rubidium iodide (100) on a strontium titanate (110) substrate / r2SCAN+rVV10 / ideal work of separation: 0.309 J m-2 / shortest nearest-neighbour distance across the interface: 2.84 angstrom / dipole potential step across the interface: -0.618 eV
R-3m Sb(0001) on Pnna BiTaO4(010) / r2SCAN+rVV10 with HSE06 band edges (remark: this method failed a lab check: a barrier's change between two metals on one substrate) / Schottky barrier Φ_n: 2.25 eV / Schottky barrier Φ_p: 1.97 eV
Amm2 BaTiO3(100) on P-3m1 SrZn2As2(10-11) / r2SCAN+rVV10 with HSE06 band edges / VBO (BaTiO3 − SrZn2As2): -3.55 eV / CBO (BaTiO3 − SrZn2As2): -1.12 eV
BaCdSbF (P4/nmm) / r2SCAN+rVV10 / shear modulus: 24 GPa / Young modulus: 60 GPa
aluminum titanate (010) on an indium monoselenide (0001) [P-6m2] substrate / r2SCAN+rVV10 / ideal work of separation: 0.284 J m-2 / shortest nearest-neighbour distance across the interface: 3.09 angstrom / dipole potential step across the interface: -0.0291 eV
Fm-3m Ag(110) on Ibam Ba2ZnAs2(110), fit 2 / r2SCAN+rVV10 (remark: this method failed a lab check: work of separation) / ideal work of separation: 1.21 J m-2
Pnna SnWO4(010) on Pnma LaGaO3(110) / r2SCAN+rVV10 with HSE06 band edges / VBO (SnWO4 − LaGaO3): 1.78 eV / CBO (SnWO4 − LaGaO3): -1.95 eV
Ca3VN3(100) on a tantalum oxynitride (100) substrate / r2SCAN+rVV10 / ideal work of separation: 1.72 J m-2 / shortest nearest-neighbour distance across the interface: 2.02 angstrom / dipole potential step across the interface: -3.04 eV
potassium zinc fluoride (100) covered by tetragonal barium titanate (100) / r2SCAN+rVV10 with HSE06 band edges / VBO (BaTiO3 − KZnF3): 2.01 eV / CBO (BaTiO3 − KZnF3): -1.08 eV
NbIr(110) on a cubic cadmium selenide (100) substrate / r2SCAN+rVV10 (remark: this method failed a lab check: work of separation) / ideal work of separation: 2.50 J m-2
monolayer tin selenide on an iridium(111) electrode / r2SCAN+rVV10 / unrelaxed interfacial cleavage energy: 1.70 J m-2 / height of the monolayer above the substrate surface: 2.43 angstrom / WF of the contact: 5.64 eV / shift of the vacuum level caused by the 2D overlayer: -1.46 eV
CuPd(110) on Mo2C(110) (ζ-Fe2N structure) / r2SCAN+rVV10 / ideal work of separation: 3.75 J m-2 / work of adhesion W_ad (at most 2γ_metal): 3.75 J m-2 / equilibrium wetting angle θ_eq: 23.1 degrees / interfacial spacing d: 1.71 angstrom
In2AlP3 (Imm2) / r2SCAN+rVV10 / shear modulus: 39 GPa / Young modulus: 100 GPa
AlTi4N3(0001) on a TlErS2(0001) substrate / r2SCAN+rVV10 / shortest nearest-neighbour distance across the interface: 2.76 angstrom / dipole potential step across the interface: 1.56 eV
interface of Y0.5La0.5LuO3 with lanthanum scandate, coherently strained to (001)-oriented Ba0.5Sr0.5Zr0.5Sn0.5O3 / a dielectric-dependent hybrid+SOC / VBO (Y0.5La0.5LuO3 − LaScO3): 0.386 eV / calculated band gap of Y0.5La0.5LuO3: 6.42 eV / calculated band gap of LaScO3: 6.06 eV
YAG(110) covered by barium fluoride (110) / r2SCAN+rVV10 with HSE06 band edges / VBO (BaF2 − Y3Al5O12): -3.31 eV / CBO (BaF2 − Y3Al5O12): -0.722 eV
SnSe2 on PtSe2 / HSE06 with r2SCAN's spin-orbit shift / calculated band gap of PtSe2: 1.74 eV / calculated band gap of SnSe2: 1.45 eV
ruthenium diarsenide (001) covered by rhombohedral molybdenum disulfide (0001) / r2SCAN+rVV10 with HSE06 band edges / VBO (MoS2 − RuAs2): -0.162 eV / CBO (MoS2 − RuAs2): 0.251 eV
F-43m SiC(110) on P-3m1 BaMg2P2(0001), fit 3 / r2SCAN+rVV10 / ideal work of separation: 1.33 J m-2 / shortest nearest-neighbour distance across the interface: 2.05 angstrom / dipole potential step across the interface: 2.44 eV
ZrSiO4 (I41/amd) / hybrid DFT (HSE06) / calculated direct gap E_g^dir: 6.73 eV
Fm-3m CoSi2(111) on I4/m Nb5Se4(110) / r2SCAN+rVV10 / ideal work of separation: 1.43 J m-2 / shortest nearest-neighbour distance across the interface: 2.43 angstrom / contact potential difference: 1.46 eV
barium zirconate (100) covered by zinc telluride (100), lattice match 2 / r2SCAN+rVV10 with HSE06 band edges / VBO (ZnTe − BaZrO3): 2.38 eV / CBO (ZnTe − BaZrO3): -0.263 eV
SrZnF4(112) on a RbLuO2(10-14) substrate / r2SCAN+rVV10 / ideal work of separation: 0.772 J m-2 / shortest nearest-neighbour distance across the interface: 2.23 angstrom / dipole potential step across the interface: 0.0483 eV
YRh2(110) on a tribarium silicate (112) substrate / r2SCAN+rVV10 / shortest nearest-neighbour distance across the interface: 2.12 angstrom / dipole potential step across the interface: 3.93 eV
I4/mcm W5Si3(101) on R-3m Sr3P2O8(0001) / r2SCAN+rVV10 with HSE06 band edges (remark: this method failed a lab check: a barrier's change between two metals on one substrate) / Schottky barrier Φ_n: 3.78 eV / Schottky barrier Φ_p: 3.76 eV
AgScO2(0001) on a Nb2Se9(010) substrate / r2SCAN+rVV10 / ideal work of separation: 1.19 J m-2 / shortest nearest-neighbour distance across the interface: 1.89 angstrom / dipole potential step across the interface: -1.76 eV
trititanium aluminide (10-10)/gallium antimonide (110) / r2SCAN+rVV10 with HSE06 band edges (remark: this method failed a lab check: a barrier's change between two metals on one substrate) / Schottky barrier Φ_n: 0.459 eV / Schottky barrier Φ_p: 0.155 eV
monoclinic bismuth vanadate (010) covered by germanium monosulfide (001) / r2SCAN+rVV10 with HSE06 band edges / VBO (GeS − BiVO4): 2.39 eV / CBO (GeS − BiVO4): 0.939 eV
germanium(110) on a lanthanum scandate (100) substrate / r2SCAN+rVV10 / ideal work of separation: 1.39 J m-2 / shortest nearest-neighbour distance across the interface: 1.92 angstrom / dipole potential step across the interface: 1.72 eV
niobium diarsenide (001) on a niobium monoxide (110) substrate / r2SCAN+rVV10 / ideal work of separation: 2.54 J m-2 / shortest nearest-neighbour distance across the interface: 2.22 angstrom / contact potential difference: 2.70 eV
1L-SrFI/1L-germanium monosulfide / r2SCAN+rVV10 with HSE06 band edges (remark: this method failed a lab check: barrier for holes) / VBO (GeS − SrFI): 1.76 eV
MoS2 on BiOI / r2SCAN+rVV10 / adhesion energy: 14.1 meV Å⁻² / vdW gap width: 3.59 angstrom / interlayer dipole step: 0.0784 eV